At the PBE0 level, ScAlN2 [P4mm] shows a calculated largest E_g near the Fermi energy of 2.078 eV and a calculated electronic gap between occupied and empty levels of 2.078 eV.

At the PET-OMat-S (machine-learned potential) level, HfFe4Ge6 [I-42m] shows a softest optical mode frequency at q = 0 (negative if unstable) of 61.36 cm⁻¹.